First-principles data

According to PBE+U, Sr₂Ca₂Mn₉O₁₇ in #5 has a unit cell dimension a of 10.79 Å, a cell parameter along the b axis of 6.187 Å, a cell length c of 11.62 Å and a conventional unit cell angle β of 98.90 °.
According to r2SCAN meta-GGA, hexagonal lanthanum sesquioxide (biaxially strained by +1.6% in the (0001) plane) has a unit cell dimension a of 3.994 Å, a cell length c of 5.994 Å, a crystal density of 6.534 g/cc, an average nearest-neighbor distance of 2.460 Å, a minimum first-shell distance around La of 2.391 Å and a d_max from La to its first coordination shell of 2.735 Å. In experiments on unstrained La2O3 (P-3m1), the density is 6.51 g/cm³ (theoretical full density). In experiments on unstrained La2O3 (hexagonal, P-3m1), a = 3.937, c = 6.13 Å.
According to rev-vdW-DF2, GaB₃N₃As in #25 (under 2 GPa pressure) has a unit cell dimension a of 2.848 Å, a cell parameter along the b axis of 6.342 Å, a cell length c of 5.143 Å, a crystal density of 3.916 g/cc, an average nearest-neighbor distance of 1.563 Å and an average distance from the As site to its 3 nearest neighbors of 1.877 Å.
At the GGA-PBEsol level, Sc₂In₂GaN₅ in #160 (biaxially strained by -0.5% in the (0001) plane) shows a unit cell dimension a of 3.173 Å, a cell length c of 38.83 Å, a crystal density of 6.760 g/cc, an average nearest-neighbor distance of 2.226 Å, a minimum first-shell distance around N of 2.168 Å and a d_max from N to its first coordination shell of 2.312 Å.
According to GGA-PBEsol, MgNi2O3 in P-3m1 (-1% biaxial strain in the (0001) plane) has a unit cell dimension a of 2.941 Å, a cell length c of 7.182 Å, a crystal density of 5.854 g/cc, an average nearest-neighbor distance of 2.076 Å, a minimum first-shell distance around Mg of 2.073 Å and a d_max from Mg to its first coordination shell of 2.073 Å.
According to GGA-PBEsol, In₂GaAlAs₄ in #25 has a unit cell dimension a of 4.156 Å, a cell parameter along the b axis of 8.313 Å, a cell length c of 5.878 Å, a crystal density of 5.119 g/cc, an average nearest-neighbor distance of 2.513 Å and a minimum first-shell distance around In of 2.610 Å.
According to GGA-PBE, ordered Hf₀.₂₅Zr₀.₇₅O₂ in #21 (biaxially strained by +0.75% in the (001) plane) has a unit cell dimension a of 5.739 Å, a cell parameter along the b axis of 10.81 Å, a cell length c of 5.643 Å, a crystal density of 5.502 g/cc, an average nearest-neighbor distance of 2.081 Å and a minimum first-shell distance around Hf of 2.077 Å.
According to GGA-PBEsol, ordered Cu₃Al₀.₅Ga₀.₅ in #25 (under 5 GPa pressure) has a unit cell dimension a of 4.143 Å, a cell parameter along the b axis of 5.100 Å, a cell length c of 4.410 Å, a crystal density of 8.517 g/cc, an average nearest-neighbor distance of 2.535 Å and a minimum first-shell distance around Cu of 2.533 Å.
According to GGA-PBEsol, hexagonal erbium disilicide (biaxially strained by -1% in the (0001) plane) has a unit cell dimension a of 3.985 Å, a cell length c of 3.840 Å, a crystal density of 7.027 g/cc, an average nearest-neighbor distance of 2.533 Å, a minimum first-shell distance around Si of 2.301 Å and a d_max from Si to its first coordination shell of 2.301 Å. Experimentally, unstrained ErSi2 (P6/mmm) has a density of 7.31 g/cm³ (X-ray density). Experimentally, unstrained ErSi2 (hexagonal, P6/mmm) has a = 3.78 Å.
At the DFT-LDA level, ordered Al₀.₅In₀.₅Sb in #115 (+1.5% uniaxial deformation along [001]) shows a unit cell dimension a of 4.428 Å, a cell length c of 6.374 Å, a crystal density of 5.119 g/cc, an average nearest-neighbor distance of 2.701 Å, a minimum first-shell distance around Al of 2.673 Å and a d_max from Al to its first coordination shell of 2.673 Å.
According to GGA-PBEsol, ordered GaP₀.₄As₀.₆ in #8 (+1.5% uniaxial deformation along [100]) has a unit cell dimension a of 13.25 Å, a cell parameter along the b axis of 3.933 Å, a cell length c of 9.663 Å, a crystal density of 4.843 g/cc, an average nearest-neighbor distance of 2.398 Å and a minimum first-shell distance around P of 2.363 Å.
According to GGA-PBEsol, 6H-SiC in P63mc has a unit cell dimension a of 3.079 Å, a cell length c of 15.11 Å, a crystal density of 3.221 g/cc, an average nearest-neighbor distance of 1.885 Å, a minimum first-shell distance around Si of 1.884 Å and a d_max from Si to its first coordination shell of 1.894 Å. Experiment gives SiC (P63mc) a = 3.073, c = 15.08 Å (α, hexagonal) and a density of 3.22 g/cm³ (6H, ceramic, hot pressed, 92% 6H with minor other polytypes, minimal porosity).
At the GGA-PBE level, ordered Sn₀.₅Si₀.₅O₂ in #65 (+0.5% uniaxial deformation along [001]) shows a unit cell dimension a of 6.314 Å, a cell parameter along the b axis of 6.500 Å, a cell length c of 2.994 Å, a crystal density of 5.697 g/cc, an average nearest-neighbor distance of 1.855 Å and a minimum first-shell distance around O of 1.772 Å.
At the PBE+U level, KEuSb₃ in #70 shows a unit cell dimension a of 9.749 Å, a cell parameter along the b axis of 14.46 Å and a cell length c of 19.70 Å.
According to GGA-PBEsol, Au₂Ag₃In₅Sn₂ in #8 has a unit cell dimension a of 10.30 Å, a cell parameter along the b axis of 4.587 Å, a cell length c of 11.63 Å, a crystal density of 9.729 g/cc, an average nearest-neighbor distance of 2.860 Å and a conventional unit cell angle β of 108.1 °.
At the r2SCAN meta-GGA level, BaPbZr2O6 in Amm2 (at 12 GPa) shows a unit cell dimension a of 8.178 Å, a cell parameter along the b axis of 5.796 Å, a cell length c of 5.827 Å, a crystal density of 7.490 g/cc, an average nearest-neighbor distance of 2.139 Å and a change in cell volume of -6.624 %.